First-principles data

[r2SCAN+rVV10] α-cristobalite SiO2(101) with 4.9 single silanols per nm², reaction O-W(NtBu)2(NMe2)* + H2O → O-W(NtBu)(NHtBu)(NMe2)(OH)* (addition across a double bond; following O-H* + W(NtBu)2(NMe2)2 → O-W(NtBu)2(NMe2)* + HNMe2; the grafted W is bonded to one O of the surface), 1.63 nm² cell: zero-point energy correction to the activation barrier from the adsorbed state = -0.09 eV, zero-point vibrational energy (ZPVE) correction to the transition state energy with respect to the isolated reactants = 0.01 eV, ΔZPE of adsorption prior to reaction = 0.10 eV, zero-point correction to the reaction energy from the separated reactants to the product = 0.13 eV